Crystal & Space group & Method & Remark & Total magnetic moment per atom [μB per atom] \\
\hline
MgRu3Os3Al2Si7 & P-1 & r2SCAN+rVV10 & - & 0.00 \\
K4NaIn2SbTe4S4 & P-42m & r2SCAN+rVV10 & - & 0.00 \\
TaTe2 & P21/m & r2SCAN+D4 & - & 0.00 \\
CuInGeS4 & I-4 & r2SCAN+rVV10 & - & 0.00 \\
SrAl4SnO2(BO3)4 & P-1 & r²SCAN & - & 0.00 \\
KTbS2 & R-3m & r²SCAN & 4f moments left out & 0.00 \\
Mg2TlSn2As5 & C2221 & r2SCAN+rVV10 & - & 0.00 \\
Mn5Si3O12 & I41/acd & r2SCAN+U & - & 1.15 \\
PbSn3O8 & P2/m & r2SCAN+rVV10 & - & 0.00 \\
Mg3Ag & P63/mmc & r²SCAN & - & 0.00 \\
W4Mo3As14Te14 & P3 & optB86b-vdW & - & 0.00 \\
CaLaAlHfO6 & P21 & r²SCAN & - & 0.00 \\